{"compound": "SnPbS2", "space_group": "P4/mmm", "method": "SevenNet-l3i5 (machine-learned potential)", "maximum phonon frequency at Γ (simulation cell) [cm-1]": 118.6}
{"compound": "Zr2AlN", "space_group": "P63/mmc", "method": "DFT (PBE)", "atomic volume [Å^3/atom]": 16.5}
{"compound": "cubic ZnS(110)", "system": "11.6 Å thick", "method": "PET-OMAD-S (machine-learned potential)", "γ_surf [J/m^2]": 0.51}
{"compound": "Hf3TiC4", "space_group": "C2/m", "system": "neutral V_Hf (site 1 of 2), 32-site supercell, all Δμ = 0 relative to the elemental phases", "method": "DFT (PBEsol)", "formation enthalpy [eV]": 9.59}
{"compound": "Li2PdH4", "space_group": "I4/mmm", "system": "(101) surface, 3.7 Å film", "method": "DFT (PBE)", "theoretical lowest direct bandgap [eV]": 2.708}
{"compound": "Ge3Si2C", "space_group": "P3m1", "method": "DFT (PBEsol)", "electronic density of states near the Fermi level (within about 0.4 eV) [states/eV per atom]": 0.112}
{"compound": "W2CrN3", "space_group": "P1", "method": "HSE06 hybrid DFT", "theoretical energy band gap [eV]": 0.00}
{"compound": "HfPtSe2Te2", "space_group": "P3m1", "method": "r2SCAN+D3(BJ)-ATM", "electronic density of states near the Fermi level (within about 0.4 eV) [states/eV per atom]": 0.143}
{"compound": "Ga3P2As", "space_group": "Cm", "method": "HSE06 hybrid DFT", "theoretical largest energy gap near the Fermi level [eV]": 2.138, "theoretical E_gap (HOMO-LUMO) [eV]": 2.138}
{"compound": "ZrSnS4(110)", "space_group": "Imma", "system": "5.1 Å thick", "method": "DFT (PBEsol)", "EA [eV]": 5.04}
{"compound": "Ta2NbCN2(010)", "space_group": "Amm2", "system": "13.8 Å thick", "method": "DFT (PBE)", "work function φ [eV]": 4.46}
{"compound": "orthorhombic NiGe(010)", "space_group": "Pnma", "system": "6.9 Å thick", "method": "DFT (PBEsol)", "remark": "doubtful: it includes the strain energy of another functional's geometry", "γ_surf [J/m^2]": 1.73}